Simulation summary

Q: What does DFT-r2SCAN give for InReO4 (I41/a)?
A: The net magnetic moment μ is 0.00 μB per atom.